Within r2SCAN, CuAg<sub>2</sub>Al [I4/mmm] (constrained to the CuAg<sub>2</sub>In lattice) is found to have a minimum optical phonon frequency ω<sub>min</sub> at the Γ point (imaginary modes negative) of 47.91 cm-1.
As measured, unstrained SrTiO3 (Pm-3m) has a refractive index of 2.417 (at 580 nm). Within HSE06+BSE, strontium titanate (SrTiO<sub>3</sub>) [P2<sub>1</sub>/m] (+3% uniaxial strain parallel to [001]) is found to have a binding energy E<sub>bind</sub> of the lowest momentum-direct exciton of 1.801 eV, a lowest optically allowed excitonic transition energy of 4.310 eV and an index of refraction n at a wavelength of 589 nm accounting for electron-hole attraction of 1.944.
Within PBEsol, Ta2InC [R3m] is found to have an average volume per atom of 15 Å³/atom.
Mo2RhCu [Pmmm] was studied in PBEsol, where its formation energy from the elements equals 0.0 eV atom⁻¹.